ZnCr(BO3)2 (#148) was studied in r²SCAN+U, where its effective density of states at the valence band edge at 300 K equals 4.1e+20 per cm³, its splitting between the top valence band and the next same-spin band equals 0.08 eV and its energy spacing ΔE between the α- and β-spin valence-band tops equals 0.38 eV.

CoMnCr4S8 (#216) was studied in DFT-r2SCAN, where its effective density of states at the valence band edge at 300 K equals 5.6e+20 per cm³, its splitting between the top valence band and the next same-spin band equals 0.00 eV and its energy spacing ΔE between the α- and β-spin valence-band tops equals 0.38 eV.

Sr3LaMnCrO8 (Amm2) was studied in r²SCAN+U, where its effective density of states at the valence band edge at 300 K equals 1.7e+20 per cm³, its splitting between the top valence band and the next same-spin band equals 0.27 eV and its energy spacing ΔE between the α- and β-spin valence-band tops equals 1.11 eV.

MnSc3Se6 (#148) was studied in DFT-r2SCAN, where its effective density of states at the valence band edge at 300 K equals 2.6e+20 per cm³, its splitting between the top valence band and the next same-spin band equals 0.03 eV and its energy spacing ΔE between the α- and β-spin valence-band tops equals 0.25 eV.

Within r²SCAN+rVV10, C16H18Br2N2NiO2S4 (#2) is found to have an effective density of states at the valence band edge at 300 K of 2.9e+20 per cm³, a splitting between the top valence band and the next same-spin band of 0.58 eV and an energy spacing ΔE between the α- and β-spin valence-band tops of 0.90 eV.

CeS2Br2 (#12) was studied in r²SCAN+rVV10, where its effective density of states at the valence band edge at 300 K equals 7.8e+20 per cm³ and its ΔE(VB1–VB2) equals 0.29 eV.

Within DFT-r2SCAN, Rb2TiOs3O12 (#5) is found to have an effective density of states at the valence band edge at 300 K of 2.5e+20 per cm³, a splitting between the top valence band and the next same-spin band of 0.02 eV and an energy spacing ΔE between the α- and β-spin valence-band tops of 0.02 eV.

CaLa2NpN4 (#42) was studied in DFT-r2SCAN, where its effective density of states at the valence band edge at 300 K equals 2e+20 per cm³, its splitting between the top valence band and the next same-spin band equals 0.01 eV and its energy spacing ΔE between the α- and β-spin valence-band tops equals 0.96 eV.

KMn2SnBr8 (#147) was studied in r²SCAN+U+rVV10, where its effective density of states at the valence band edge at 300 K equals 6.5e+20 per cm³, its splitting between the top valence band and the next same-spin band equals 0.72 eV and its energy spacing ΔE between the α- and β-spin valence-band tops equals 0.49 eV.

C7H7CeN2O8 (#2) was studied in r²SCAN+rVV10, where its effective density of states at the valence band edge at 300 K equals 1.6e+21 per cm³, its splitting between the top valence band and the next same-spin band equals 0.02 eV and its energy spacing ΔE between the α- and β-spin valence-band tops equals 2.86 eV.

CaCrO3 (P-1) was studied in r²SCAN+U, where its effective density of states at the valence band edge at 300 K equals 2.1e+20 per cm³, its splitting between the top valence band and the next same-spin band equals 0.14 eV and its energy spacing ΔE between the α- and β-spin valence-band tops equals 1.38 eV.

SrNb(BO3)2 (#2) was studied in DFT-r2SCAN, where its effective density of states at the valence band edge at 300 K equals 3.9e+20 per cm³.

Within r²SCAN+rVV10, CsAgPuCl6 (#163) is found to have an effective density of states at the valence band edge at 300 K of 7.1e+20 per cm³, a splitting between the top valence band and the next same-spin band of 0.00 eV and an energy spacing ΔE between the α- and β-spin valence-band tops of 0.10 eV.

Rb3Sc2PuSe6 (#12) was studied in r²SCAN+rVV10, where its effective density of states at the valence band edge at 300 K equals 3.1e+20 per cm³, its splitting between the top valence band and the next same-spin band equals 0.00 eV and its energy spacing ΔE between the α- and β-spin valence-band tops equals 0.89 eV.

Within DFT-r2SCAN, TlEu(CO3)2 (#15) is found to have an effective density of states at the valence band edge at 300 K of 8.8e+19 per cm³, a splitting between the top valence band and the next same-spin band of 0.09 eV and an energy spacing ΔE between the α- and β-spin valence-band tops of 0.20 eV.

Within r²SCAN+rVV10, CsPaBr4 (C2/m) is found to have an effective density of states at the valence band edge at 300 K of 1.2e+21 per cm³, a splitting between the top valence band and the next same-spin band of 0.00 eV and an energy spacing ΔE between the α- and β-spin valence-band tops of 2.83 eV.

Ca2SnVO6 (#14) was studied in r²SCAN+U, where its effective density of states at the valence band edge at 300 K equals 3.3e+20 per cm³, its splitting between the top valence band and the next same-spin band equals 0.04 eV and its energy spacing ΔE between the α- and β-spin valence-band tops equals 1.62 eV.

Within DFT-r2SCAN, Ba4SrRu3O12 (#186) is found to have an effective density of states at the valence band edge at 300 K of 1.5e+20 per cm³, a splitting between the top valence band and the next same-spin band of 0.00 eV and an energy spacing ΔE between the α- and β-spin valence-band tops of 0.20 eV.

Within DFT-r2SCAN, PbNpZrO6 (P-31c) is found to have an effective density of states at the valence band edge at 300 K of 5.8e+19 per cm³, a splitting between the top valence band and the next same-spin band of 0.11 eV and an energy spacing ΔE between the α- and β-spin valence-band tops of 0.22 eV.

Within DFT-r2SCAN, Nb3Si(PO4)6 (#146) is found to have an effective density of states at the valence band edge at 300 K of 2.2e+20 per cm³.

Ba2NiF6 (Cmce) was studied in r²SCAN+U, where its effective density of states at the valence band edge at 300 K equals 1.4e+21 per cm³, its splitting between the top valence band and the next same-spin band equals 0.00 eV and its energy spacing ΔE between the α- and β-spin valence-band tops equals 0.33 eV.

Within r²SCAN+rVV10, Cs3Na2PuCl9 (#164) is found to have an effective density of states at the valence band edge at 300 K of 6.4e+20 per cm³, a splitting between the top valence band and the next same-spin band of 0.00 eV and an energy spacing ΔE between the α- and β-spin valence-band tops of 0.01 eV.

CaLa2CoO6 (#2) was studied in r²SCAN+U, where its effective density of states at the valence band edge at 300 K equals 2e+20 per cm³, its splitting between the top valence band and the next same-spin band equals 0.03 eV and its energy spacing ΔE between the α- and β-spin valence-band tops equals 0.09 eV.

Within r²SCAN+U+rVV10, KTl2MnBr6 (#2) is found to have an effective density of states at the valence band edge at 300 K of 7.9e+19 per cm³, a splitting between the top valence band and the next same-spin band of 0.09 eV and an energy spacing ΔE between the α- and β-spin valence-band tops of 0.15 eV.